First-principles data

Within SevenNet-0+D3(BJ) (machine-learned potential), Ca2ZnO3 (space group P-3m1) is found to have a formation energy from the elements of -2.53 eV atom⁻¹.
rhombohedral Mg2InSbO6 (space group R3) was studied in r2SCAN, where its formation energy from the elements equals -2.31 eV atom⁻¹.
Within SevenNet-0 (machine-learned potential), rhombohedral ordered Mg0.25Hg0.75S (space group R3m) is found to have a formation energy from the elements of -0.44 eV atom⁻¹.
TiNb2Si2 (space group P4/mbm) was studied in PET-OMat-S (machine-learned potential), where its formation energy from the elements equals -0.74 eV atom⁻¹.
Within HSE06, tetragonal Sr2Ag2CoO2Se2 (space group I4/mmm) (remark: doubtful: it includes the strain energy of another functional's geometry) is found to have a formation energy from the elements of -1.53 eV atom⁻¹.
tetragonal V2CoNiSi2 (space group P-4m2) was studied in optB88-vdW (remark: doubtful: it includes the strain energy of another functional's geometry), where its formation energy from the elements equals -0.41 eV atom⁻¹.
tetragonal SrBaAs (space group I4/mmm) was studied in r2SCAN, where its formation energy from the elements equals -1.02 eV atom⁻¹.
Within r²SCAN+rVV10, orthorhombic SrPdCoAl5 (space group Imm2) is found to have a formation energy from the elements of -0.49 eV atom⁻¹.
Within r²SCAN+D3(BJ), LiAgIn2Se4 (space group I-4) is found to have a formation energy from the elements of -0.78 eV atom⁻¹.
Within SevenNet-0 (machine-learned potential), TaNbRu3Co3 (space group P-4m2) is found to have a formation energy from the elements of -0.13 eV atom⁻¹.
tetragonal NbSn2 (space group I4/mcm) was studied in r2SCAN, where its formation energy from the elements equals -0.07 eV atom⁻¹.
orthorhombic La2SbSe (space group Imma) was studied in SevenNet-0 (machine-learned potential), where its formation energy from the elements equals -1.64 eV atom⁻¹.
Within PBEsol, tetragonal Mg2Au5P2 (space group P4/mmm) is found to have a formation energy from the elements of -0.19 eV atom⁻¹.
orthorhombic Nb6Mo5Ti (space group Immm) was studied in PET-OMat-S (machine-learned potential), where its formation energy from the elements equals -0.08 eV atom⁻¹.
tetragonal Y5CoLi4 (space group P4/mmm) was studied in PBEsol, where its formation energy from the elements equals 0.10 eV atom⁻¹.
Within PET-MAD-S 1.6+D3(BJ) (machine-learned potential), orthorhombic C2H6Cl5SeTa (space group Cmc21) is found to have a formation energy from the elements of -0.75 eV atom⁻¹.
rhombohedral Hf2Ni3Cu3 (space group R32) was studied in TPSS (remark: doubtful: it includes the strain energy of another functional's geometry), where its formation energy from the elements equals -0.32 eV atom⁻¹.
orthorhombic Ti3TaC3 (space group Cmcm) was studied in PBEsol, where its formation energy from the elements equals -0.82 eV atom⁻¹.
tetragonal Cu4S3 (space group I41/amd) was studied in MS-B86bl (remark: doubtful: it includes the strain energy of another functional's geometry), where its formation energy from the elements equals 0.06 eV atom⁻¹.
Within rSCAN, orthorhombic RuZr2N (space group Immm) (remark: doubtful: it includes the strain energy of another functional's geometry) is found to have a formation energy from the elements of -0.72 eV atom⁻¹.
Within PET-MAD-S 1.6 (machine-learned potential), tetragonal RuIn2 (space group P4/mmm) is found to have a formation energy from the elements of -0.18 eV atom⁻¹.
Within RPA@PBEsol, rhombohedral Ni3Al3Si (space group R-3m) (remark: doubtful: it includes the strain energy of another functional's geometry) is found to have a formation energy from the elements of -0.44 eV atom⁻¹.
Within GAM, tetragonal MgMnRu4Ga2 (space group P4/mmm) (remark: doubtful) is found to have a formation energy from the elements of -0.32 eV atom⁻¹.
tetragonal Ag5Cu (space group P4/mmm) was studied in LDA (remark: doubtful: it includes the strain energy of another functional's geometry), where its formation energy from the elements equals 0.04 eV atom⁻¹.